{"compound": "GdPd2O4", "space_group": "I4_1/a", "method": "PBEsol+DMFT", "maximum PM-phase persistent d-shell moment [μ_B]": 0.058, "largest instantaneous d-electron local moment [μ_B]": 1.034}
{"compound": "Hf2VC3", "space_group": "I4/mmm", "method": "PBEsol+DMFT", "maximum PM-phase persistent d-shell moment [μ_B]": 0.201, "largest instantaneous d-electron local moment [μ_B]": 1.745, "effective mass enhancement": 1.143}
{"compound": "Cu3Au-type MnNi3", "system": "Pt-on-Ni substitution, substituted fraction x = 1/24", "method": "PBEsol+DMFT", "maximum PM-phase persistent d-shell moment [μ_B]": 3.475, "largest instantaneous d-electron local moment [μ_B]": 3.649}
{"compound": "D03 Fe3Ga", "space_group": "Fm-3m", "system": "Hg substituting for Ga, 12.5% Hg", "method": "PBEsol+DMFT", "maximum PM-phase persistent d-shell moment [μ_B]": 2.302, "largest instantaneous d-electron local moment [μ_B]": 2.592}